DFT-LDA gives ordered Ti0.8Zr0.2Fe (space group #123) (cell parameters taken from Hf4ZrFe5) a density of states within about 0.2 eV of the Fermi level of 0.553 states/eV per atom and a largest spin moment on one atom of 0.000 μB.